Computed values

non-crystalline SiO$_{2}$ with 4.1 surface OH groups per square nanometer, reaction O-H* + HfCl4 → O-HfCl3* + HCl at a full inhibitor layer of butyltrihydroxysilane (bound by Si(nBu)(OH)3 + H* → SiC4H11O2* + H2O; 2.8 per nm²), lateral cell area: 1.45 nm² | r²SCAN+rVV10 (remark: one patch of a glass that a learned potential made; the slab has a lower form) | Bader charge of the reacting O atom at the transition state: -1.50 e | Bader charge of the reacting H atom at the transition state: 0.47 e | Bader charge of the reacting Hf atom at the transition state: 2.55 e | Bader charge of the reacting Cl atom at the transition state: -0.48 e
bare α-Al2O3(0001), reaction MoCl5 → MoCl4* + Cl* (dissociative adsorption), 1.37 nm² cell | r²SCAN+rVV10 (remark: the saddle covers only part of the step) | Bader charge of the reacting O atom at the transition state: -1.12 e | Bader charge of the reacting Al atom at the transition state: 2.55 e | Bader charge of the reacting Mo atom at the transition state: 2.23 e | Bader charge of the reacting Cl atom at the transition state: -0.56 e
non-crystalline HfO$_{2}$ with 6.7 surface OH groups per square nanometer, reaction O-H* + Hf(MeCp)2Me2 → O-Hf(MeCp)2Me* + CH4 (Hf(MeCp)2Me2 = dimethylbis(methylcyclopentadienyl)hafnium) at a full inhibitor layer of (dimethylamino)trimethylsilane (bound by SiMe3(NMe2) + H* → SiC3H9* + C2H7N; 2.5 per nm²), less one molecule per cell,, lateral cell area: 1.19 nm² | r²SCAN+rVV10 (remark: one patch of a glass that a learned potential made) | Bader charge of the reacting O atom at the transition state: -1.32 e | Bader charge of the reacting H atom at the transition state: 0.46 e | Bader charge of the reacting Hf atom at the transition state: 2.23 e | Bader charge of the reacting C atom at the transition state: -0.44 e
amorphous Ta2O5 with 4.7 OH per nm², reaction O-H* + HfCl4 → O-HfCl3* + HCl at a full inhibitor layer of trimethoxy(propyl)silane (bound by Si(nPr)(OMe)3 + H* → SiC5H13O2* + CH4O; 1.6 per nm²), 1.27 nm² cell | r²SCAN+rVV10 (remark: one patch of a glass that a learned potential made; the slab has a lower form) | Bader charge of the reacting O atom at the transition state: -1.26 e | Bader charge of the reacting H atom at the transition state: 0.50 e | Bader charge of the reacting Hf atom at the transition state: 2.53 e | Bader charge of the reacting Cl atom at the transition state: -0.60 e
native copper oxide modeled as Cu$_{2}$O(100) with 5.6 bridging OH nm⁻², reaction O-H* + MoCp2H2 → O-MoH(C5H5)2* + H2 (MoCp2H2 = bis(cyclopentadienyl)dihydridomolybdenum), lateral cell area: 1.43 nm² | r²SCAN+rVV10 (remark: an unconfirmed saddle) | Bader charge of the reacting O atom at the transition state: -1.08 e | Bader charge of the reacting Mo atom at the transition state: 1.40 e